Calculated properties

| Crystal | Symmetry | System | Method | Surface energy σ [J/m²] |
|---|---|---|---|---|
| NpAsSe | P21/m | (001) surface, ending in Se over Np | r2SCAN meta-GGA | 0.46 |
| Sn4Ti6Hf(01-12) slab | R-3m, No. 166 | outermost layer Sn, subsurface 2 Ti | r2SCAN meta-GGA | 1.45 |
| GaCr3(1 1 1) slab | Pm-3n, No. 223 | outermost layer a half-occupied layer of Ga, subsurface 3 Cr | r2SCAN meta-GGA | 1.83 |
| C4H4BrCsN2O3(1 0 0) slab | P21/c, No. 14 | outermost layer H, subsurface H and O | r2SCAN+rVV10 | 0.20 |